First-principles data

crystal	symmetry	system	functional	remark	result
hexagonal ScHf5 intermetallic	P-62m, hexagonal	-	DFT (PBEsol)	-	mean density of states in a window of roughly ±0.2 eV centred on E_F 0.659 states/eV per atom
hexagonal Pt2Pd2GeSi	P-6m2, hexagonal	-	r2SCAN meta-GGA	-	mean density of states in a window of roughly ±0.2 eV centred on E_F 0.546 states/eV per atom
Cu	Fm-3m	-	PBE+D3(BJ)	-	mean density of states in a window of roughly ±0.2 eV centred on E_F 0.296 states/eV per atom; mean Fermi speed 10.94 10⁵ m/s
trigonal NbVCN	P3m1, trigonal	(11-20) plane strained biaxially by +1.5%	PW91	-	mean density of states in a window of roughly ±0.2 eV centred on E_F 0.530 states/eV per atom; mean Fermi speed 3.342 10⁵ m/s
osbornite (TiN)	-	under 10 GPa	optB88-vdW	-	mean density of states in a window of roughly ±0.2 eV centred on E_F 0.413 states/eV per atom; mean Fermi speed 7.115 10⁵ m/s
monoclinic Au3Ag2In2Si3 (gold silver indium silicide)	Pm, monoclinic	-	r2SCAN meta-GGA	-	mean density of states in a window of roughly ±0.2 eV centred on E_F 0.318 states/eV per atom
rhombohedral MgPt intermetallic	R-3m, rhombohedral	-	r²SCAN+rVV10	-	mean density of states in a window of roughly ±0.2 eV centred on E_F 0.414 states/eV per atom; mean Fermi speed 8.577 10⁵ m/s
WC-type MoN	P-6m2	+2% uniaxial strain along [1-100]	DFT-LDA	-	mean density of states in a window of roughly ±0.2 eV centred on E_F 0.531 states/eV per atom; mean Fermi speed 6.337 10⁵ m/s; ΔE vs. the undeformed cell 6.836 meV atom⁻¹; uniaxial stress σ (positive in tension) 10.92 GPa
monoclinic AgCu4Al5 intermetallic	C2/m, monoclinic	under uniaxial strain of +2.4% in the [010] direction	r2SCAN meta-GGA	-	mean density of states in a window of roughly ±0.2 eV centred on E_F 0.200 states/eV per atom; ΔE vs. the undeformed cell 4.150 meV atom⁻¹; uniaxial stress σ (positive in tension) 4.007 GPa
1T-TiSe2	P-3m1, trigonal	-	LDA+SOC	-	mean density of states in a window of roughly ±0.2 eV centred on E_F 0.330 states/eV per atom; mean Fermi speed 4.143 10⁵ m/s
tetragonal Ti4IrAu3 intermetallic	P4/mmm, tetragonal	-	WC	-	mean density of states in a window of roughly ±0.2 eV centred on E_F 1.417 states/eV per atom
CsCl-type GaRu	-	-	DFT (PBEsol)	-	mean density of states in a window of roughly ±0.2 eV centred on E_F 0.873 states/eV per atom; mean Fermi speed 4.928 10⁵ m/s
hexagonal Os	P63/mmc, hexagonal	under uniaxial strain of -2% in the [11-20] direction	DFT-LDA	-	mean density of states in a window of roughly ±0.2 eV centred on E_F 0.566 states/eV per atom; mean Fermi speed 8.161 10⁵ m/s; ΔE vs. the undeformed cell 12.92 meV atom⁻¹; uniaxial stress σ (positive in tension) -15.23 GPa
rhombohedral NaRhO2 (sodium rhodium oxide)	R-3m, rhombohedral	-	RPBE	doubtful	mean density of states in a window of roughly ±0.2 eV centred on E_F 0.181 states/eV per atom
tetragonal CePd2P2 (cerium palladium phosphide)	I4/mmm, tetragonal	-	DFT (PBE)	-	mean density of states in a window of roughly ±0.2 eV centred on E_F 1.206 states/eV per atom; spin polarization near the Fermi level 61.25 %; max. atomic spin moment m_s 0.469 μ_B
trigonal CdPtSe2 (cadmium platinum selenide)	P-3m1, trigonal	-	DFT (PBE)	doubtful	mean density of states in a window of roughly ±0.2 eV centred on E_F 0.110 states/eV per atom